DFT results

## TiO2-terminated tetragonal SrTiO3 (001), originally clean, after adsorbing 7.4 HBr per square nanometre, lateral cell area of 1.21 nm²
r²SCAN+rVV10 results
remark: a rebuilt layer, which a real surface needn't reach
d_H-O (avg.), added H bound to 1 O: 0.975 Å